crystal; space group; system; method; result
Ba₂Rh₃; #164; -; DFT (PBEsol); energy of formation -0.1 eV per atom
GaAlN₂; #156; -; r2SCAN meta-GGA; "density 4.75 g/cm³; energy above competing phases 8 meV/atom; cohesive energy 5.14 eV/atom"
CaTi₂SnO₆; #26; (210) facet; r²SCAN+rVV10; surface energy 1.1 J/m²
Si₂ON₂; #36; -; BSE on r²SCAN; "linear dichroism of the O K edge 3.15 Mb; depth of the O K edge's first peak under the conduction band by the Bethe-Salpeter equation 0.4 eV"
Na5GdMo4O16; I41/a; -; r²SCAN+U; bulk modulus 55 GPa
HgZn₃Se₄; #31; -; AMSET without the carriers' screening of phonons (r²SCAN's bands fitted to HSE06's, with spin-orbit coupling); "share of polar phonons in the pure crystal's scattering of electrons at 900 K 96 %; ratio of the best axis's peak power factor with electrons at 900 K by AMSET to the worst axis's at that doping 1.3; peak power factor with electrons at 900 K by AMSET along the best axis 4.9 μW/(cm K²); conductivity with 10¹⁹ electrons per cm³ at 900 K by AMSET 122 S/cm; mobility with 10¹⁹ electrons per cm³ at 900 K by AMSET 76 cm²/(V s)"
inverse trirutile Cr₂WO₆; -; -; r²SCAN+U; "calculated Kane energy of the transition across the least direct gap 0.00 eV; calculated height of the onset of absorption above the band gap 0.62 eV; birefringence at 589 nm 0.136; refractive index at 589 nm 2.86"
GeSiTe₃; #146; temperature: 300; r²SCAN+rVV10; "lattice thermal conductivity in r2SCAN with dispersion forces at 300 K in the best direction 1.0 W/(m K); mean lattice thermal conductivity with one isotope of each element at 300 K by the Boltzmann equation in r2SCAN 0.82 W/(m K); share of the heat-carrying phonons' scattering that is by four-phonon collisions at 300 K by the Boltzmann equation in r2SCAN 18.0 %; free path beyond which half of the heat is carried at 300 K by the Boltzmann equation in r2SCAN 15.2 nm; lattice thermal conductivity along a at 300 K by the Boltzmann equation in r2SCAN 0.99 W/(m K); lattice thermal conductivity along b at 300 K by the Boltzmann equation in r2SCAN 0.99 W/(m K)"